DFT results

| Crystal | Case | Theory | Force pulling the I back (at 23.68 fs) [eV/Å] | Force pulling the I back (at 51.5 fs) [eV/Å] | Force pulling the I back (at 87.27 fs) [eV/Å] | Force pulling the I back (at 131 fs) [eV/Å] | Force pulling the I back (at 178.69 fs) [eV/Å] |
|---|---|---|---|---|---|---|---|
| hydrogen-terminated silicon (111) surface (one H per topmost atom) after replacing 7.8 hydrogen atoms per square nanometer with iodine | recoil ejection of I from the surface, outermost I atom with 1 I-Si bond to the surface, 3.238 eV recoil along the outward surface normal, 1.15 nm² cell, 0 K, single trajectory | r2SCAN molecular dynamics | 1.68 | 1.65 | 0.88 | 0.52 | 0.26 |